First-principles data

Within PBEsol, Al_4 on clean tetragonal W2N(001) (β-Mo2N structure) (lowest-lying isomer found, unreacted with the support) (remark: the same calculation in r2SCAN+rVV10 missed its lab check; the surface is metastable, as it has a lower form) is found to have a binding energy per atom relative to isolated adatoms (positive = bound) of 0.04 eV, a reaction energy for cluster(N) → cluster(N−1) + isolated adatom, all adsorbed of 0.10 eV, an energy per atom relative to the bulk metal of -0.74 eV, an Eb/n relative to isolated gas-phase atoms (positive = bound) of 4.55 eV and a dissociation energy into adsorbed 2-atom and 2-atom clusters of 0.67 eV. a 4-atom W nanocluster on the clean (10-10) face of wurtzite-type ZnO (lowest-lying isomer found, unreacted with the support) was studied in HSE06+D3(BJ)//r2SCAN+rVV10 (remark: the same calculation in r2SCAN+rVV10 missed its lab check; rests on an intact structure that is metastable against reacting with the surface; the program warned about an electronic state), where its binding energy per atom relative to isolated adatoms (positive = bound) equals 2.18 eV, its Eb/n relative to isolated gas-phase atoms (positive = bound) equals 4.92 eV and its dissociation energy into adsorbed 2-atom and 2-atom clusters equals 2.80 eV. a 4-atom W cluster on bare WC(0001), ending in W (lowest-lying isomer found, unreacted with the support) was studied in RPBE (remark: the same calculation in r2SCAN+rVV10 missed its lab check), where its binding energy per atom relative to isolated adatoms (positive = bound) equals 0.65 eV, its reaction energy for cluster(N) → cluster(N−1) + isolated adatom, all adsorbed equals 1.55 eV, its energy per atom relative to the bulk metal equals 1.35 eV, its Eb/n relative to isolated gas-phase atoms (positive = bound) equals 6.30 eV and its dissociation energy into adsorbed 2-atom and 2-atom clusters equals 1.81 eV. Within r2SCAN+rVV10, Sn_2 cluster adsorbed on Ru(0001) (lowest-lying isomer found, unreacted with the support) (remark: this method missed its lab check) is found to have a binding energy per atom relative to isolated adatoms (positive = bound) of 0.08 eV, a reaction energy for cluster(N) → cluster(N−1) + isolated adatom, all adsorbed of 0.15 eV and an Eb/n relative to isolated gas-phase atoms (positive = bound) of 4.78 eV. Within r2SCAN+rVV10, Ta_2 cluster adsorbed on Ti(0001) (lowest-lying isomer found, unreacted with the support) (remark: this method missed its lab check; the slab's magnetism may be an artefact) is found to have a binding energy per atom relative to isolated adatoms (positive = bound) of 0.43 eV, a reaction energy for cluster(N) → cluster(N−1) + isolated adatom, all adsorbed of 0.86 eV, an energy per atom relative to the bulk metal of 1.93 eV and an Eb/n relative to isolated gas-phase atoms (positive = bound) of 6.38 eV. Within RPBE, a 3-atom W cluster on bare TiN(111), ending in Ti (lowest form found, unreacted with the surface) (remark: the same calculation in r2SCAN+rVV10 missed its lab check; the program warned about an electronic state; the slab's magnetism may be an artefact) is found to have a binding energy per atom relative to isolated adatoms (positive = bound) of 1.03 eV and a reaction energy for cluster(N) → cluster(N−1) + isolated adatom, all adsorbed of 1.47 eV. a 5-atom platinum nucleus on the clean GaN(10-10) surface (lowest-lying isomer found, unreacted with the support) was studied in r2SCAN+rVV10 (remark: this method missed its lab check; a larger cell may hold a lower, longer shape), where its binding energy per atom relative to isolated adatoms (positive = bound) equals 0.85 eV, its reaction energy for cluster(N) → cluster(N−1) + isolated adatom, all adsorbed equals 1.44 eV, its energy per atom relative to the bulk metal equals 1.18 eV, its Eb/n relative to isolated gas-phase atoms (positive = bound) equals 4.93 eV and its dissociation energy into adsorbed 3-atom and 2-atom clusters equals 2.01 eV. Within r2SCAN+rVV10, Cu_2 cluster on the clean m-HfO2(-111) surface (lowest-lying isomer found, unreacted with the support) (remark: this method missed its lab check) is found to have a binding energy per atom relative to isolated adatoms (positive = bound) of 0.82 eV, a reaction energy for cluster(N) → cluster(N−1) + isolated adatom, all adsorbed of 1.65 eV, an energy per atom relative to the bulk metal of 1.64 eV and an Eb/n relative to isolated gas-phase atoms (positive = bound) of 2.49 eV. Within PBEsol, cluster of 4 In atoms on Si(111) terminated by a single H on each top Si atom (lowest-lying isomer found, unreacted with the support) (remark: the same calculation in r2SCAN+rVV10 missed its lab check; a larger cell may hold a lower, longer shape; rests on an intact structure that is metastable against reacting with the surface) is found to have a binding energy per atom relative to isolated adatoms (positive = bound) of 0.51 eV, a reaction energy for cluster(N) → cluster(N−1) + isolated adatom, all adsorbed of 1.01 eV, an Eb/n relative to isolated gas-phase atoms (positive = bound) of 1.60 eV and a dissociation energy into adsorbed 2-atom and 2-atom clusters of 1.52 eV. Within PBEsol, a 2-atom ruthenium cluster on oxygen-covered Mo(110) (1/2 monolayer, three-fold hollows, 2×1) (minimum-energy geometry found, adsorbate–surface reaction allowed) (remark: the same calculation in r2SCAN+rVV10 missed its lab check; may include a change of the surface itself; it reacts with the surface, and a lower structure may well be missing) is found to have a binding energy per atom relative to isolated adatoms (positive = bound) of 0.60 eV, an energy per atom relative to the bulk metal of 1.36 eV and an Eb/n relative to isolated gas-phase atoms (positive = bound) of 6.40 eV. Within RPBE, a 4-atom Pd cluster on W(110) (lowest form found, unreacted with the surface) (remark: the same calculation in r2SCAN+rVV10 missed its lab check) is found to have a binding energy per atom relative to isolated adatoms (positive = bound) of 0.03 eV, a reaction energy for cluster(N) → cluster(N−1) + isolated adatom, all adsorbed of 0.06 eV, an Eb/n relative to isolated gas-phase atoms (positive = bound) of 4.01 eV and a dissociation energy into adsorbed 2-atom and 2-atom clusters of 0.11 eV. Within r2SCAN+rVV10, a 5-atom Ta cluster on α-cristobalite SiO2(101) with 4.9 F per nm² (lowest form found, unreacted with the surface) (remark: this method missed its lab check; rests on an intact structure that is metastable against reacting with the surface; the program warned about an electronic state) is found to have a binding energy per atom relative to isolated adatoms (positive = bound) of 4.68 eV, a reaction energy for cluster(N) → cluster(N−1) + isolated adatom, all adsorbed of 6.25 eV, an energy per atom relative to the bulk metal of 3.40 eV, an Eb/n relative to isolated gas-phase atoms (positive = bound) of 4.91 eV and a dissociation energy into adsorbed 3-atom and 2-atom clusters of 6.69 eV. W_5 cluster adsorbed on a freestanding MoS2 monolayer with a top-side S vacancy concentration of 1/16 (lowest-lying isomer found, unreacted with the support) was studied in r2SCAN+rVV10 (remark: this method missed its lab check; each separated part has a vacancy of its own; rests on an intact structure that is metastable against reacting with the surface), where its binding energy per atom relative to isolated adatoms (positive = bound) equals 0.78 eV, its reaction energy for cluster(N) → cluster(N−1) + isolated adatom, all adsorbed equals 1.60 eV and its dissociation energy into adsorbed 3-atom and 2-atom clusters equals 2.45 eV. a 2-atom titanium nucleus on the clean AlN(10-10) surface (lowest-lying isomer found, unreacted with the support) was studied in r2SCAN+rVV10 (remark: this method missed its lab check; a much lower form may have been missed), where its binding energy per atom relative to isolated adatoms (positive = bound) equals -0.12 eV, its reaction energy for cluster(N) → cluster(N−1) + isolated adatom, all adsorbed equals -0.24 eV, its energy per atom relative to the bulk metal equals 1.34 eV and its Eb/n relative to isolated gas-phase atoms (positive = bound) equals 3.53 eV. Within PBEsol, Ru_2 on clean Ge(100)-p(2×2) with buckled dimers (minimum-energy geometry found, adsorbate–surface reaction allowed) (remark: the same calculation in r2SCAN+rVV10 missed its lab check; an atom lies within the surface; includes the cost of raising sunken adatoms to the surface; it reacts with the surface, and a lower structure may well be missing) is found to have a binding energy per atom relative to isolated adatoms (positive = bound) of 0.85 eV. Within RPBE, a 5-atom Sn cluster on bare β-Mo2N(001) (lowest-lying isomer found, unreacted with the support) (remark: the same calculation in r2SCAN+rVV10 missed its lab check) is found to have a binding energy per atom relative to isolated adatoms (positive = bound) of -0.08 eV, a reaction energy for cluster(N) → cluster(N−1) + isolated adatom, all adsorbed of -0.04 eV, an Eb/n relative to isolated gas-phase atoms (positive = bound) of 3.44 eV and a dissociation energy into adsorbed 3-atom and 2-atom clusters of 0.50 eV. a 4-atom Rh cluster on Ag(111) (lowest form found, unreacted with the surface) was studied in PBEsol (remark: the same calculation in r2SCAN+rVV10 missed its lab check), where its binding energy per atom relative to isolated adatoms (positive = bound) equals 1.31 eV, its reaction energy for cluster(N) → cluster(N−1) + isolated adatom, all adsorbed equals 1.93 eV, its energy per atom relative to the bulk metal equals 1.96 eV, its Eb/n relative to isolated gas-phase atoms (positive = bound) equals 4.72 eV and its dissociation energy into adsorbed 2-atom and 2-atom clusters equals 2.39 eV. Within r2SCAN+rVV10, Rh cluster with 2 atoms on Rh(111) (lowest-lying isomer found, unreacted with the support) (remark: this method missed its lab check; the slab's magnetism may be an artefact; a cluster changed between flat and heaped in this method) is found to have a binding energy per atom relative to isolated adatoms (positive = bound) of 0.32 eV, a reaction energy for cluster(N) → cluster(N−1) + isolated adatom, all adsorbed of 0.65 eV, an energy per atom relative to the bulk metal of 1.30 eV and an Eb/n relative to isolated gas-phase atoms (positive = bound) of 4.49 eV. Within PBEsol, a 2-atom tungsten nucleus on the clean RuO2(110) surface (minimum-energy geometry found, adsorbate–surface reaction allowed) (remark: the same calculation in r2SCAN+rVV10 missed its lab check; it reacts with the surface, and a lower structure may well be missing; the slab's magnetism may be an artefact) is found to have a binding energy per atom relative to isolated adatoms (positive = bound) of -0.70 eV, an energy per atom relative to the bulk metal of -0.33 eV and an Eb/n relative to isolated gas-phase atoms (positive = bound) of 9.47 eV. a 2-atom Ti cluster on bare α-Al2O3(0001) (lowest form found, unreacted with the surface) was studied in rev-vdW-DF2 (remark: the same calculation in r2SCAN+rVV10 missed its lab check; a cluster changed between flat and heaped in this method), where its binding energy per atom relative to isolated adatoms (positive = bound) equals 0.47 eV, its reaction energy for cluster(N) → cluster(N−1) + isolated adatom, all adsorbed equals 0.93 eV, its energy per atom relative to the bulk metal equals 1.43 eV and its Eb/n relative to isolated gas-phase atoms (positive = bound) equals 3.95 eV. Within r2SCAN+rVV10, a 6-atom Ti cluster on Cu(100) (lowest form found, unreacted with the surface) (remark: this method missed its lab check; a larger cell may hold a lower, longer shape; rests on an intact structure that is metastable against reacting with the surface; its magnetic state differs between methods) is found to have a binding energy per atom relative to isolated adatoms (positive = bound) of 0.69 eV, a reaction energy for cluster(N) → cluster(N−1) + isolated adatom, all adsorbed of 0.89 eV, an energy per atom relative to the bulk metal of 0.74 eV, an Eb/n relative to isolated gas-phase atoms (positive = bound) of 4.14 eV, a dissociation energy into adsorbed 4-atom and 2-atom clusters of 0.89 eV and a dissociation energy into adsorbed 3-atom and 3-atom clusters of 0.86 eV. a 2-atom Ir cluster on bare Si0.5Ge0.5(100), with buckled dimers (p(2×2)) (lowest form found, including any reaction with the surface) was studied in r2SCAN+rVV10 (remark: this method missed its lab check; an atom lies within the surface; may include a change of the surface itself; it reacts with the surface, and a lower structure may well be missing), where its binding energy per atom relative to isolated adatoms (positive = bound) equals 0.51 eV. a 3-atom Ru cluster on bare θ-TaN(0001), ending in Ta (lowest form found, unreacted with the surface) was studied in PBEsol (remark: the same calculation in r2SCAN+rVV10 missed its lab check), where its binding energy per atom relative to isolated adatoms (positive = bound) equals -0.17 eV, its reaction energy for cluster(N) → cluster(N−1) + isolated adatom, all adsorbed equals -0.20 eV, its energy per atom relative to the bulk metal equals 0.03 eV and its Eb/n relative to isolated gas-phase atoms (positive = bound) equals 7.74 eV. Within PBEsol, Ni_3 cluster on 1L-WSe2 (lowest-lying isomer found, unreacted with the support) (remark: the same calculation in r2SCAN+rVV10 missed its lab check; rests on an intact structure that is metastable against reacting with the surface; a cluster changed between flat and heaped in this method; the flat form isn't level) is found to have a binding energy per atom relative to isolated adatoms (positive = bound) of 0.09 eV, an energy per atom relative to the bulk metal of 1.98 eV and an Eb/n relative to isolated gas-phase atoms (positive = bound) of 3.48 eV. a 4-atom tantalum nucleus on the clean TiC(100) surface (lowest-lying isomer found, unreacted with the support) was studied in RPBE (remark: the same calculation in r2SCAN+rVV10 missed its lab check), where its binding energy per atom relative to isolated adatoms (positive = bound) equals 0.96 eV, its energy per atom relative to the bulk metal equals 1.50 eV, its Eb/n relative to isolated gas-phase atoms (positive = bound) equals 5.98 eV and its dissociation energy into adsorbed 2-atom and 2-atom clusters equals 2.59 eV. Within RPBE, a 6-atom Mo cluster on bare C54-TiSi2(001) (lowest-lying isomer found, unreacted with the support) (remark: the same calculation in r2SCAN+rVV10 missed its lab check; rests on an intact structure that is metastable against reacting with the surface; the thin slab distorts; the surface is metastable, as it has a lower form) is found to have a binding energy per atom relative to isolated adatoms (positive = bound) of 0.76 eV, a reaction energy for cluster(N) → cluster(N−1) + isolated adatom, all adsorbed of 0.62 eV, an energy per atom relative to the bulk metal of 1.08 eV, an Eb/n relative to isolated gas-phase atoms (positive = bound) of 4.57 eV, a dissociation energy into adsorbed 4-atom and 2-atom clusters of 0.72 eV and a dissociation energy into adsorbed 3-atom and 3-atom clusters of 1.38 eV. a 6-atom rhodium nucleus on the clean MgO(100) surface (lowest-lying isomer found, unreacted with the support) was studied in rev-vdW-DF2 (remark: the same calculation in r2SCAN+rVV10 missed its lab check; the program warned about an electronic state), where its binding energy per atom relative to isolated adatoms (positive = bound) equals 2.22 eV, its reaction energy for cluster(N) → cluster(N−1) + isolated adatom, all adsorbed equals 3.03 eV, its energy per atom relative to the bulk metal equals 2.17 eV, its Eb/n relative to isolated gas-phase atoms (positive = bound) equals 3.94 eV, its dissociation energy into adsorbed 4-atom and 2-atom clusters equals 4.48 eV and its dissociation energy into adsorbed 3-atom and 3-atom clusters equals 4.71 eV. Within HSE06+D3(BJ)//r2SCAN+rVV10, a 2-atom W cluster on bare β-Si3N4(0001) (lowest-lying isomer found, unreacted with the support) (remark: the same calculation in r2SCAN+rVV10 missed its lab check; rests on an intact structure that is metastable against reacting with the surface; the surface is metastable, as it has a lower form; the flat form isn't level) is found to have a binding energy per atom relative to isolated adatoms (positive = bound) of -0.16 eV, a reaction energy for cluster(N) → cluster(N−1) + isolated adatom, all adsorbed of -0.31 eV and an Eb/n relative to isolated gas-phase atoms (positive = bound) of 6.70 eV. Within r2SCAN+rVV10, a 6-atom aluminum nucleus on the clean ZrN(100) surface (lowest-lying isomer found, unreacted with the support) (remark: this method missed its lab check) is found to have a binding energy per atom relative to isolated adatoms (positive = bound) of 0.19 eV, a reaction energy for cluster(N) → cluster(N−1) + isolated adatom, all adsorbed of 0.23 eV, an energy per atom relative to the bulk metal of -0.02 eV, an Eb/n relative to isolated gas-phase atoms (positive = bound) of 3.75 eV, a dissociation energy into adsorbed 4-atom and 2-atom clusters of -0.19 eV and a dissociation energy into adsorbed 3-atom and 3-atom clusters of 0.08 eV. Au_6 cluster on 1L-WS2 (lowest-lying isomer found, unreacted with the support) was studied in r2SCAN+rVV10 (remark: this method missed its lab check), where its binding energy per atom relative to isolated adatoms (positive = bound) equals 1.52 eV, its reaction energy for cluster(N) → cluster(N−1) + isolated adatom, all adsorbed equals 2.42 eV, its energy per atom relative to the bulk metal equals 1.33 eV, its Eb/n relative to isolated gas-phase atoms (positive = bound) equals 2.49 eV, its dissociation energy into adsorbed 4-atom and 2-atom clusters equals 1.81 eV and its dissociation energy into adsorbed 3-atom and 3-atom clusters equals 2.79 eV. Within r2SCAN+rVV10, a 5-atom Ru cluster on bare IrO2(110) (lowest form found, unreacted with the surface) (remark: this method missed its lab check; may include a change of the surface itself; the thin slab distorts) is found to have a binding energy per atom relative to isolated adatoms (positive = bound) of 1.10 eV, a reaction energy for cluster(N) → cluster(N−1) + isolated adatom, all adsorbed of 1.04 eV, an energy per atom relative to the bulk metal of 1.27 eV, an Eb/n relative to isolated gas-phase atoms (positive = bound) of 5.40 eV and a dissociation energy into adsorbed 3-atom and 2-atom clusters of 1.60 eV.